Computed values

formula & space group & functional & result \\
\hline
(116) MoGaAl surface & I4$_{1}$/amd, #141 & r²SCAN & WF 4.5 eV \\
KSc$_{2}$Sb$_{2}$ & I4/mmm, #139 & r2SCAN+rVV10 & B$_{0}$ 21 GPa \\
W$_{4}$H(N$_{2}$)(N$_{3}$)$_{23}$ & P1, #1 & HSE06+D3 & magnetic moment 0.0 μB/atom \\
Ta6Ni9Pt2CuCd2 & P4mm & r²SCAN & enthalpy of formation -0.3 eV/atom \\